formula & symmetry & functional & result \\
\hline
Cs$_{2}$N$_{3}$I & P4/mbm, no. 127 & r2SCAN shifted to the HSE06 gap+SOC & onset of direct absorption at 1 per μm 5.39 eV; calculated onset above band gap 0.21 eV; onset of direct absorption at 10 per μm 5.71 eV; direct absorption at 589 nm 0.00 per μm; efficiency of an ideal solar cell 0.5 μm thick by direct absorption 0.0 % \\
Na3GdMn3O3(AsO4)3 & P63/m & r2SCAN+U & magnetisation 0.69 T \\
MgNi3Zn2 & P4/mmm & DFT-r2SCAN & interband ε2 (0.5 eV) 26; interband ε2 (0.75 eV) 37; interband ε2 (1 eV) 32; interband ε2 (1.25 eV) 25; interband ε2 (1.5 eV) 21; interband ε2 (2 eV) 13 \\
PtRhNiHf & Pmmm, no. 47 & DFT-r2SCAN & permittivity at 633 nm (ε1) 19; permittivity at 633 nm (ε2) 24 \\